Computed values

Compound; Space group; Theory; Remark; Result
YAuIn2; I4/mmm; r²SCAN; metallic, and in good metals electrons carry most of the heat; "bulk modulus divided by modulus of rigidity 2.23; compressional wave velocity 3.55 km/s; transverse sound velocity 1.88 km/s; mean acoustic wave velocity 2.10 km/s; characteristic Debye temperature Θ 220 K; κ_ph,min 0.50 W/(m K)"
LaRhAu; Pmma; r²SCAN; -; computed E_g (with SOC) 0.00 eV